DFT results

formula, space group, case, method, remark, result
Ni3ZnGa2, P6/mmm, spin-orbit: if heavy, "phonons alone in r²SCAN, at 300 K", -, "phonon-limited resistivity at 300 K in r2SCAN, with any correction for spin-orbit coupling 9.29 μΩ cm; mean free path of electrons at 300 K in r2SCAN, with any correction for spin-orbit coupling 13.6 nm"
Sn3InGeTe5, R3m, -, r²SCAN+rVV10, -, bulk modulus 45 GPa
GaInCd4As2S4, Cm, -, a fit to the RPA's screening (on r²SCAN's bands), -, inverse range of the screening 1.20 Å⁻¹
AlScTeO6(110) surface, P42nm, -, DFT (r2SCAN), -, ionization potential 7.34 eV
rock-salt YbTe, -, -, hybrid DFT (HSE06), -, "complexity factor of the holes in HSE06 1.7; hole mass in HSE06, in the lightest direction 1.20 mₑ; hole mass in HSE06, in the heaviest direction 1.20 mₑ; least vertical distance from the holes' band to the next, near its edge, in HSE06 0.00 eV; assured complexity factor of the holes in HSE06 1.7; assured density-of-states mass of the holes in HSE06 1.70 mₑ"
TiMoN2, Pmmn, -, DFT (r2SCAN), -, volume 9.7 Å³ per atom
Ga8As7N, F-43m, -, DFT (r2SCAN), -, shear modulus 47 GPa; Young's modulus 117 GPa
Al2PtTe4, I4/m, "temperature: 300, mass of: Al, mass: 69.7", "Boltzmann equation in r²SCAN+rVV10, with Al's mass set to 69.7", relaxed again to a volume 9% larger than its try's, "share of the lattice thermal conductivity that is tunnelling between modes at 300 K by the Boltzmann equation in r2SCAN, with one element's mass changed 0.55 %; share of the heat-carrying phonons' scattering that is by four-phonon collisions at 300 K by the Boltzmann equation in r2SCAN, with one element's mass changed 5.3 %; free path beyond which half of the heat is carried at 300 K by the Boltzmann equation in r2SCAN, with one element's mass changed 83.1 nm; lattice thermal conductivity along a at 300 K by the Boltzmann equation in r2SCAN, with one element's mass changed 6.53 W/(m K); lattice thermal conductivity along b at 300 K by the Boltzmann equation in r2SCAN, with one element's mass changed 6.53 W/(m K); lattice thermal conductivity along c at 300 K by the Boltzmann equation in r2SCAN, with one element's mass changed 6.20 W/(m K)"